Calculated properties

According to r2SCAN+U, Mg2Co3O8 (P-1) (at 300 K) has a κL ∥ a (within one 100 nm grain) of 13 W m⁻¹ K⁻¹, a phonon thermal conductivity in the b direction inside one 100 nm grain of 14 W m⁻¹ K⁻¹ and an intragranular κ_lat along the c axis (grain size 100 nm) of 9.1 W m⁻¹ K⁻¹.
At the r2SCAN+rVV10 level, BaAl2Te4 (P4/nbm) (at 300 K) shows a κL ∥ a (within one 100 nm grain) of 1.1 W m⁻¹ K⁻¹, a phonon thermal conductivity in the b direction inside one 100 nm grain of 1.1 W m⁻¹ K⁻¹ and an intragranular κ_lat along the c axis (grain size 100 nm) of 2.2 W m⁻¹ K⁻¹.
At the r2SCAN level, PdAuTeO6 (C2/c) (at 300 K) shows a κL ∥ a (within one 100 nm grain) of 8.1 W m⁻¹ K⁻¹, a phonon thermal conductivity in the b direction inside one 100 nm grain of 8.0 W m⁻¹ K⁻¹ and an intragranular κ_lat along the c axis (grain size 100 nm) of 3.5 W m⁻¹ K⁻¹.
According to r2SCAN+rVV10, AgZnGaTe3 (Cm, #8) (at 300 K) has a κL ∥ a (within one 100 nm grain) of 1.3 W m⁻¹ K⁻¹, a phonon thermal conductivity in the b direction inside one 100 nm grain of 2.3 W m⁻¹ K⁻¹ and an intragranular κ_lat along the c axis (grain size 100 nm) of 1.3 W m⁻¹ K⁻¹.
At the r2SCAN level, SrSnGeO5 (C2/c, #15) (at 600 K) shows a κL ∥ a (within one 100 nm grain) of 2.0 W m⁻¹ K⁻¹, a phonon thermal conductivity in the b direction inside one 100 nm grain of 1.9 W m⁻¹ K⁻¹ and an intragranular κ_lat along the c axis (grain size 100 nm) of 1.8 W m⁻¹ K⁻¹.
At the r2SCAN level, YF3 (Cmcm, #63) (at 600 K) shows a κL ∥ a (within one 100 nm grain) of 3.0 W m⁻¹ K⁻¹, a phonon thermal conductivity in the b direction inside one 100 nm grain of 2.4 W m⁻¹ K⁻¹ and an intragranular κ_lat along the c axis (grain size 100 nm) of 3.0 W m⁻¹ K⁻¹.
According to r2SCAN+rVV10, Cd2Sn2As3P (C2, #5) (at 300 K) has a κL ∥ a (within one 100 nm grain) of 3.1 W m⁻¹ K⁻¹, a phonon thermal conductivity in the b direction inside one 100 nm grain of 3.3 W m⁻¹ K⁻¹ and an intragranular κ_lat along the c axis (grain size 100 nm) of 3.1 W m⁻¹ K⁻¹.
At the r2SCAN+U level, Ca2Ni3O8 (C2/m, #12) (at 600 K) shows a κL ∥ a (within one 100 nm grain) of 4.8 W m⁻¹ K⁻¹, a phonon thermal conductivity in the b direction inside one 100 nm grain of 7.2 W m⁻¹ K⁻¹ and an intragranular κ_lat along the c axis (grain size 100 nm) of 7.7 W m⁻¹ K⁻¹.
At the r2SCAN level, Sr2Ga2O5 (Pbca, #61) (at 600 K) shows a κL ∥ a (within one 100 nm grain) of 1.2 W m⁻¹ K⁻¹, a phonon thermal conductivity in the b direction inside one 100 nm grain of 1.1 W m⁻¹ K⁻¹ and an intragranular κ_lat along the c axis (grain size 100 nm) of 1.5 W m⁻¹ K⁻¹.
According to r2SCAN+rVV10, BaAu2SiSe4 (I222, #23) (at 300 K) has a κL ∥ a (within one 100 nm grain) of 1.3 W m⁻¹ K⁻¹, a phonon thermal conductivity in the b direction inside one 100 nm grain of 0.41 W m⁻¹ K⁻¹ and an intragranular κ_lat along the c axis (grain size 100 nm) of 0.85 W m⁻¹ K⁻¹.
At the r2SCAN+rVV10 level, AgMnInTe3 (Cm) (at 300 K) shows a κL ∥ a (within one 100 nm grain) of 0.95 W m⁻¹ K⁻¹, a phonon thermal conductivity in the b direction inside one 100 nm grain of 1.4 W m⁻¹ K⁻¹ and an intragranular κ_lat along the c axis (grain size 100 nm) of 0.88 W m⁻¹ K⁻¹.
At the r2SCAN level, Ba3ZrSn2O9 (P-3m1, #164) (at 600 K) shows a κL ∥ a (within one 100 nm grain) of 3.0 W m⁻¹ K⁻¹, a phonon thermal conductivity in the b direction inside one 100 nm grain of 3.0 W m⁻¹ K⁻¹ and an intragranular κ_lat along the c axis (grain size 100 nm) of 3.0 W m⁻¹ K⁻¹.
According to r2SCAN, TbMoO4F (P21/c, #14) (at 300 K) has a κL ∥ a (within one 100 nm grain) of 1.9 W m⁻¹ K⁻¹, a phonon thermal conductivity in the b direction inside one 100 nm grain of 1.5 W m⁻¹ K⁻¹ and an intragranular κ_lat along the c axis (grain size 100 nm) of 2.2 W m⁻¹ K⁻¹.
At the r2SCAN+rVV10 level, BaTbAgTe3 (Cmcm, #63) (at 300 K) shows a κL ∥ a (within one 100 nm grain) of 1.4 W m⁻¹ K⁻¹, a phonon thermal conductivity in the b direction inside one 100 nm grain of 0.61 W m⁻¹ K⁻¹ and an intragranular κ_lat along the c axis (grain size 100 nm) of 1.0 W m⁻¹ K⁻¹.
According to r2SCAN, Ca2TeF2 (I4/mmm, #139) (at 300 K) has a κL ∥ a (within one 100 nm grain) of 3.7 W m⁻¹ K⁻¹, a phonon thermal conductivity in the b direction inside one 100 nm grain of 3.7 W m⁻¹ K⁻¹ and an intragranular κ_lat along the c axis (grain size 100 nm) of 1.8 W m⁻¹ K⁻¹.
According to r2SCAN, RbTlO2 (R-3m, #166) (at 300 K) has a κL ∥ a (within one 100 nm grain) of 3.9 W m⁻¹ K⁻¹, a phonon thermal conductivity in the b direction inside one 100 nm grain of 3.9 W m⁻¹ K⁻¹ and an intragranular κ_lat along the c axis (grain size 100 nm) of 2.2 W m⁻¹ K⁻¹.
According to r2SCAN+rVV10, Sr3SbN (P63/mmc, #194) (at 300 K) has a κL ∥ a (within one 100 nm grain) of 1.1 W m⁻¹ K⁻¹, a phonon thermal conductivity in the b direction inside one 100 nm grain of 1.1 W m⁻¹ K⁻¹ and an intragranular κ_lat along the c axis (grain size 100 nm) of 4.9 W m⁻¹ K⁻¹.
According to r2SCAN, RbBe2PH2 (Cmcm, #63) (at 600 K) has a κL ∥ a (within one 100 nm grain) of 0.77 W m⁻¹ K⁻¹, a phonon thermal conductivity in the b direction inside one 100 nm grain of 0.72 W m⁻¹ K⁻¹ and an intragranular κ_lat along the c axis (grain size 100 nm) of 5.5 W m⁻¹ K⁻¹.
At the r2SCAN+rVV10 level, Ba3Zr2S7 (P42/mnm) (at 300 K) shows a κL ∥ a (within one 100 nm grain) of 1.2 W m⁻¹ K⁻¹, a phonon thermal conductivity in the b direction inside one 100 nm grain of 1.2 W m⁻¹ K⁻¹ and an intragranular κ_lat along the c axis (grain size 100 nm) of 0.58 W m⁻¹ K⁻¹.
At the r2SCAN level, La3ScS6 (Pnnm, #58) (at 300 K) shows a κL ∥ a (within one 100 nm grain) of 1.0 W m⁻¹ K⁻¹, a phonon thermal conductivity in the b direction inside one 100 nm grain of 1.0 W m⁻¹ K⁻¹ and an intragranular κ_lat along the c axis (grain size 100 nm) of 2.6 W m⁻¹ K⁻¹.
At the r2SCAN+U level, CuNiFe4O8 (C2/m, #12) (at 600 K) shows a κL ∥ a (within one 100 nm grain) of 5.0 W m⁻¹ K⁻¹, a phonon thermal conductivity in the b direction inside one 100 nm grain of 6.7 W m⁻¹ K⁻¹ and an intragranular κ_lat along the c axis (grain size 100 nm) of 5.9 W m⁻¹ K⁻¹.
According to r2SCAN, MgZnSeS (P3m1) (at 300 K) has a κL ∥ a (within one 100 nm grain) of 6.5 W m⁻¹ K⁻¹, a phonon thermal conductivity in the b direction inside one 100 nm grain of 6.5 W m⁻¹ K⁻¹ and an intragranular κ_lat along the c axis (grain size 100 nm) of 5.7 W m⁻¹ K⁻¹.
According to r2SCAN, CuNb(PO4)2 (P21/m, #11) (at 300 K) has a κL ∥ a (within one 100 nm grain) of 2.4 W m⁻¹ K⁻¹, a phonon thermal conductivity in the b direction inside one 100 nm grain of 3.2 W m⁻¹ K⁻¹ and an intragranular κ_lat along the c axis (grain size 100 nm) of 2.2 W m⁻¹ K⁻¹.
At the r2SCAN+U level, Sr(VO)2(PO4)2 (Fdd2, #43) (at 300 K) shows a κL ∥ a (within one 100 nm grain) of 2.9 W m⁻¹ K⁻¹, a phonon thermal conductivity in the b direction inside one 100 nm grain of 2.4 W m⁻¹ K⁻¹ and an intragranular κ_lat along the c axis (grain size 100 nm) of 3.9 W m⁻¹ K⁻¹.